## PdGeS₃ (C2/m)
r²SCAN+rVV10 and r²SCAN results
strongest infrared line: 336 cm-1
strongest infrared line's intensity: 314 km/mol
total infrared intensity: 759 km/mol
highest polar longitudinal frequency: 428 cm-1

## SnGeS2 (Pmc21), holes
HSE06 + SOC results
highest power factor over relaxation time (with a coefficient of at least 100 microvolt per K, 300 K): 3.3 ×10¹⁰ W/(m K² s)

## Sr₁₄Sn₃As₁₂ (R3)
r²SCAN+rVV10 and r²SCAN results
strongest Raman line: 214 cm-1
strongest Raman line percent of area: 10
strongest Raman line efficiency: 2600 ×10⁻⁹ per cm per sr
total Raman efficiency: 26000 ×10⁻⁹ per cm per sr
mean electronic permittivity: 9.46

## thiogallate-type cadmium thioaluminate, at 600 K
DFT (r2SCAN) results
median free path (heat carriers): 61 nm
median speed (heat carriers): 2.6 km/s
median lifetime (heat carriers): 23 ps

## CuAl₂Cr₃Se₈ (R3m)
DFT (r2SCAN) results
highest phonon frequency: 374 cm-1
highest longitudinal phonon frequency at gamma: 370 cm-1
mean phonon frequency: 189 cm-1
Debye temperature of the mean phonon frequency: 363 K
widest phonon gap: 13 cm-1
zero point energy: 35.2 meV/atom

## K₃(CO₃)F (R3̄c), CB electrons
HSE06 + SOC results
Seebeck coefficient at 600 K (doping 1e+18 per cm³): -513 μV/K
Seebeck coefficient at 600 K (doping 1e+19 per cm³): -317 μV/K
Seebeck coefficient at 600 K (doping 1e+20 per cm³): -138 μV/K

## ordered MgSn₀.₅Ge₀.₅P₂ (I4̄)
DFT (r2SCAN) results
Frohlich mass (hole): 0.50 m_e
Frohlich mass (electron): 0.48 m_e

## NaSn(C₂O₄)F·H₂O (P1̄)
r²SCAN+rVV10 results
remark: without LO-TO splitting
top optical phonon: 3652 cm-1

## olivine-type Ca₂SiSe₄, at 600 K
r²SCAN+rVV10 results
median free path (heat carriers): 14 nm
median speed (heat carriers): 1.8 km/s
median lifetime (heat carriers): 7.9 ps

## Cs₃Ba₄(CO₃)₃F₅ (P6₃mc)
DFT (r2SCAN) results
strongest infrared line: 1405 cm-1
strongest infrared line's intensity: 3098 km/mol
total infrared intensity: 10773 km/mol
highest polar longitudinal frequency: 1471 cm-1

## LaBiO₂S (P3m1)
DFT (r2SCAN) results
electronic permittivity: 6.59
ionic permittivity: 28.8
refractive index: 2.57
birefringence: 0.006
reflectance below the gap: 0.193
electronic polarisability: 14.9 Å³ per formula unit

## KCu₃Te₂ (C2/m)
hybrid DFT (HSE06) results
electronic permittivity: 7.05
refractive index: 2.66
birefringence: 0.436
reflectance below the gap: 0.205
electronic polarisability: 22.6 Å³ per formula unit

## Na₄Mg₃H₁₀ (I4/mmm)
DFT (r2SCAN) results
energy above hull: 17 meV/atom
cohesive energy: 2.21 eV/atom
density: 1.47 g/cm³

## Rb₂YBiSe₄ (P2/m)
r²SCAN+rVV10 results
rms displacement along one axis at 298 K (Rb): 0.131 Å
rms displacement along one axis at 298 K (Y): 0.097 Å
rms displacement along one axis at 298 K (Bi): 0.108 Å
rms displacement along one axis at 298 K (Se): 0.100 Å

## ordered Ga₀.₅Al₀.₅Te (P6̄m2)
r²SCAN+rVV10 and r²SCAN results
mean longitudinal polar phonon: 29 meV

## InRhO₃ perovskite
DFT (r2SCAN) results
mean longitudinal polar phonon: 34 meV

## calcium orthostannate (Ca₂SnO₄) (Pbam), CB electrons
HSE06 + SOC results
Seebeck coefficient at 900 K (doping 1e+18 per cm³): -515 μV/K
Seebeck coefficient at 900 K (doping 1e+19 per cm³): -319 μV/K
Seebeck coefficient at 900 K (doping 1e+20 per cm³): -142 μV/K

## CaAg₂SnF₈ (P2/m)
DFT (r2SCAN) results
remark: has imaginary modes; without LO-TO splitting
top optical phonon: 550 cm-1

## Ba3HfZr2O9 (P-3m1)
DFT (r2SCAN) results
rms displacement at 298 K (O, c): 0.100 Å
rms displacement at 298 K (O, perpendicular to c): 0.100 Å

## K₄ZnP₂ (R3̄m)
r²SCAN+rVV10 and r²SCAN results
electron Frohlich coupling: 1.42
electron polaron binding: 32 meV
electron polaron mass: 0.38 m_e
hole Frohlich coupling: 5.27
hole polaron binding: 127 meV
mean longitudinal polar phonon: 22 meV

## Zr₂TiPd₄Sb₄ (I4̄2m)
r²SCAN + SOC results
remark: The undoped crystal's own electrons and holes change the coefficient by 10 μV/K or more up to 10¹⁸ per cm³ at 600 K and up to 10¹⁹ at 900 K, and the second set's often at heavier doping and lower temperature too. Those values hang on the gap, and on giving electrons and holes the same relaxation time. HSE06 gives these bands a gap of 0.79 eV
undoped conductivity over relaxation time (a, 300 K): 1.3e-05 ×10¹⁸ per Ω m s
undoped conductivity over relaxation time (a, 600 K): 0.022 ×10¹⁸ per Ω m s
undoped conductivity over relaxation time (a, 900 K): 0.34 ×10¹⁸ per Ω m s
undoped conductivity over relaxation time (c, 300 K): 5.5e-06 ×10¹⁸ per Ω m s
undoped conductivity over relaxation time (c, 600 K): 0.0098 ×10¹⁸ per Ω m s
undoped conductivity over relaxation time (c, 900 K): 0.17 ×10¹⁸ per Ω m s

## BaHf(BO₃)₂ (R3̄c), at 300 K
DFT (r2SCAN) results
cubic forces at classical thermal displacements percent of harmonic: 13
four phonon percent of heat carrying phonons scattering: 30
tunnelling percent of conductivity: 18

## AgCdGaTe₃ (Cm), at 300 K
r²SCAN+rVV10 results
cubic forces at classical thermal displacements percent of harmonic: 23
four phonon percent of heat carrying phonons scattering: 30
tunnelling percent of conductivity: 4

## BaCo(SO₄)₂ (P1̄)
r²SCAN+U results
highest mode slope: 2.9 cm-1/GPa
highest mode Gruneisen parameter: 0.11
least Gruneisen parameter of modes from 50 cm-1: 0.07
bulk modulus: 45 GPa